{"formula": "otherwise Cl-covered Si(001)-2×1", "case": "reaction H2S(g) → SH* + H* (dissociative adsorption) at the two atoms of one dimer (bare Si and bare Si), 2.36 nm² cell", "xc": "r²SCAN+rVV10", "change in activation energy on including ZPE, with the adsorbed state as the initial state [eV]": -0.09, "zero-point correction to ETS, with the separated reactants as the zero of energy [eV]": 0.00, "zero-point vibrational energy (ZPVE) correction to the adsorption energy of the reactant before it reacts [eV]": 0.10, "change in zero-point energy from the separated reactants to the product [eV]": 0.08}
{"formula": "clean Si(001)-2×1", "case": "reaction GeH4(g) → GeH3* + H* (dissociative adsorption; GeH3 goes to the Ge atom and H to the Si atom) at the two atoms of one dimer (bare Si and bare Ge), 2.36 nm² cell", "xc": "r²SCAN+rVV10", "change in activation energy on including ZPE, with the adsorbed state as the initial state [eV]": -0.04, "zero-point correction to ETS, with the separated reactants as the zero of energy [eV]": 0.00, "zero-point vibrational energy (ZPVE) correction to the adsorption energy of the reactant before it reacts [eV]": 0.03, "change in zero-point energy from the separated reactants to the product [eV]": 0.05}
{"formula": "α-cristobalite SiO2(101) with 4.9 single silanols per nm²", "case": "reaction O-Zr(NMe2)3* + H → O-Zr(NMe2)2* + HNMe2 (ligand's removal by a hydrogen atom; following O-H* + Zr(NMe2)4 → O-Zr(NMe2)3* + HNMe2; the grafted Zr is bonded to one O and one OH of the surface), 1.63 nm² cell", "xc": "r²SCAN+rVV10", "remark": "an electron probably moves on adsorption; the surface has already gained unpaired spins", "change in activation energy on including ZPE, with the adsorbed state as the initial state [eV]": -0.02, "zero-point vibrational energy (ZPVE) correction to the adsorption energy of the reactant before it reacts [eV]": 0.16}